First-principles data

At the r2SCAN level, SrY4S6 (Cmcm) shows an elastic shear modulus of 39.3 GPa, a Young's modulus of 100 GPa, a negative ratio of transverse to axial strain of 0.27, a D_calc of 4.10 g/cm³, a bulk modulus (K) of 72.9 GPa and a universal anisotropy index A^U of 0.41.
At the r2SCAN+rVV10 level, K2TeS3 (P21/c) shows an effective electron mass in the a direction of 0.30 m_e, an effective mass of electrons along the ab-plane normal of 23 m_e and an electron m* (∥ b) of 26 m_e.
According to r2SCAN+rVV10, C3H6LiO7P (P-1) has an electron effective mass of 3.40 m_e.
According to r2SCAN+rVV10, Tl₄OsO₅ (I4) has a ΔEf of -0.87 eV per atom.
According to r2SCAN, AgAu₃Si (Amm2) has a calculated E_gap with SO coupling of 0.00 eV.
According to r2SCAN, NaCl-type zirconium monoarsenide has a bulk modulus B0 of 126 GPa.
At the r2SCAN level, Cs₂IrH₄F₁₀ (P2₁/c) shows a 2p orbital population per F atom (occupied states) of 5.6 and a mean energy of the filled fluorine 2p states measured from the valence band edge of -4.47 eV.
According to r2SCAN, Li₃CaZn₈ (P3m1) has a density of electronic states at εF of 0.33 per eV per atom.
At the r2SCAN level, Pd₈Sn₂As (P4/mmm) shows a CIELAB lightness of 84, a CIELAB a* of 0.00, a b* value of 4 and a CIELAB chroma of 4.
At the r2SCAN level, KYb(NH2)4 (C2/c) shows an effective mass of electrons at an angle of 6° to the crystallographic c axis of 12 m_e.
According to r2SCAN, ScRh₃B₄ (P6₃/m) has an Im ε_inter at ħω = 0.5 eV of 26, an Im ε_inter at ħω = 0.75 eV of 13, an Im ε_inter at ħω = 1 eV of 11, an Im ε_inter at ħω = 1.25 eV of 13, an Im ε_inter at ħω = 1.5 eV of 22 and an Im ε_inter at ħω = 2 eV of 28.
At the r2SCAN+U level, UWO₅ (P222₁) shows a V/N of 14.0 A^3/atom.